DFT results

With a mean-field microkinetic model on r2SCAN+rVV10//rev-vdW-DF2 (worse than guessing on published processes), we obtain for thermal (plasma-free) ALD of Rh on Rh(111), RhF₆ + Si₂H₆ chemistry (doses: 10 Pa for 2 s then 100 Pa for 10 s, with 5 s purges) (remark: this model missed its lab check; some by-products' volatility is assumed; saturation is unsure, as dense layers rebuild the surface; the slab's lower magnetic state isn't used) a high-temperature end of the ALD window for a scan from 50 to 400 °C of 400 °C.